[r2SCAN+rVV10] α-cristobalite SiO2(101) with 4.9 single silanols per nm², reaction O-H* + Sn(tBu)(NMe2)3 → O-Sn(tBu)(NMe2)2* + HNMe2 (first ligand exchange), 1.63 nm² cell (remark: this method missed its lab check on barriers; no saddle was found; the barrier from the intact adsorbed state is unknown): activation barrier from the start of the path = 0.00 eV, overall barrier height, largest energy difference between any state and a later, higher one, counting desorption = 0.44 eV
[rev-vdW-DF2//r2SCAN+rVV10] otherwise clean Si(001)-2×1, reaction SiHCl* → SiCl* + H* (decomposition of an adsorbed fragment; the group's H moves to a surface Si atom that is two bonds from its site) bridging the two atoms of one dimer (Si and Si), 2.36 nm² cell (remark: r2SCAN+rVV10 missed its lab check on barriers; the path was followed in a higher electronic state): E_a = 0.90 eV, ΔE‡_rev = 0.92 eV